{"formula": "SnGe4Si", "sg": "Imm2", "case": "P = 4.5 GPa", "xc": "DFT-PBEsol", "remark": "without LO-TO splitting", "top zone-centre optical mode [1/cm]": 388}
{"formula": "CsLaS2", "sg": "P63/mmc", "case": "lattice fixed to that of CsTbS2", "xc": "DFT-PBEsol", "remark": "without LO-TO splitting", "top zone-centre optical mode [1/cm]": 299}
{"formula": "wurtzite MgTe", "case": "-3% [11-20] uniaxial strain", "xc": "DFT-PBEsol", "remark": "without LO-TO splitting", "top zone-centre optical mode [1/cm]": 266}
{"formula": "Li2GeSe3", "sg": "Imm2", "case": "biaxial ε∥ = -1%, (001) plane", "xc": "rSCAN", "elastic strain energy [meV/atom]": 0.818, "average of the two in-plane principal stresses (tension taken as positive) [GPa]": -0.504}
{"formula": "InB3P3Sb", "sg": "R3m", "xc": "PET-OMAD-S (machine-learned potential)", "remark": "without LO-TO splitting", "top zone-centre optical mode [1/cm]": 747}
{"formula": "AlN", "sg": "F-43m", "case": "+1.5% [111] uniaxial strain", "xc": "DFT-PBEsol", "lowest zone-centre optic mode frequency (negative when imaginary) [1/cm]": 633.4, "lattice thermal conductivity (κxx + κyy + κzz)/3 at 300 K [W/(m·K)]": 263.8, "lattice thermal conductivity perpendicular to the c axis at 300 K [W/(m·K)]": 267.0, "lattice contribution to the c-axis thermal conductivity at 300 K [W/(m·K)]": 257.3, "κl,avg (300 K, no isotope scattering) [W/(m·K)]": 264.2, "expt.": "unstrained AlN (2H, P63mc): thermal conductivity 2.85 W/(cm K); unstrained AlN (phase not stated): thermal conductivity 180 W/(m K) (ceramic, sintered with 8% Y2O3, yttrium aluminate second phase)"}
{"formula": "BaSrCa2S4", "sg": "Cmmm", "xc": "DFT-HSE06", "E_form [eV/atom]": -2.23}
{"formula": "HgPb3Se3Te", "sg": "R3m", "xc": "GFN1-xTB (tight binding)", "lowest zone-centre optic mode frequency (negative when imaginary) [1/cm]": 44.76}
{"formula": "Al6P5As", "sg": "P-4m2", "xc": "SOGGA11", "lowest zone-centre optic mode frequency (negative when imaginary) [1/cm]": 51.63}
{"formula": "ordered SnSe0.75Te0.25", "sg": "R-3m", "case": "biaxial ε∥ = -0.75%, (0001) plane", "xc": "DFT-PBEsol", "strain along the (0001) plane normal [%]": 0.842}
{"formula": "AlBN2", "sg": "Pmc21", "case": "biaxial ε∥ = -1.2%, (100) plane", "xc": "DFT-r2SCAN", "lowest zone-centre optic mode frequency (negative when imaginary) [1/cm]": 265.8, "lattice thermal conductivity (κxx + κyy + κzz)/3 at 300 K [W/(m·K)]": 59.29, "κl,avg (300 K, no isotope scattering) [W/(m·K)]": 60.23}
{"formula": "Ca3AlO", "sg": "Pm-3m", "xc": "DFT-r2SCAN", "lowest zone-centre optic mode frequency (negative when imaginary) [1/cm]": 149.3}